First-principles data

| Crystal | Space group | System | Method | Result | lab value |
|---|---|---|---|---|---|
| rock-salt YN | Fm-3m | - | DFT (PBE) | computed band gap 0.2 eV | band gap 1.5 eV |
| HfNi4Sn | F-43m | -2% biaxial strain in the (001) plane | DFT (r2SCAN) | atomic volume 13 Å³/atom | - |